Simulation summary

When titanium on the silicon site (TiSi) in 4H-SiC [P6<sub>3</sub>mc] (polytype 4H, quasicubic silicon lattice site, 1×10^20 charge-neutral defects per cm³) is calculated with HSE06 (partly with r²SCAN force constants) + T-matrix and Boltzmann transport (remark: the same calculation in r2SCAN missed its lab check; from a small supercell, whose images affect the defect strongly), the mean phonon-defect scattering rate (2 THz) is 0.21 ns⁻¹, the mean phonon-defect scattering rate (3 THz) is 1.2 ns⁻¹, the mean phonon-defect scattering rate (4 THz) is 5.3 ns⁻¹, the mean phonon-defect scattering rate (6 THz) is 140 ns⁻¹, the mean phonon-defect scattering rate (8 THz) is 120 ns⁻¹ and the mean phonon-defect scattering rate (12 THz) is 54 ns⁻¹.